Simulation summary

amorphous form of InGaZnO4, O atom (bonded to 3 In and 1 Ga; 3.61 Å from the defect) at an O vacancy holding one H (charge +1; as H on metal; the missing O was bonded to 1 In and 3 Zn; nearest metals Zn at 1.9 Å, Zn at 2.0 Å, In at 2.0 Å, Zn at 2.8 Å and Zn at 3.3 Å) by HSE06 on r2SCAN geometries (remark: such values missed their lab check; a learned potential made the glass; includes a lasting rearrangement of the glass) → quadrupole coupling C_Q of ¹⁷O -1.68 MHz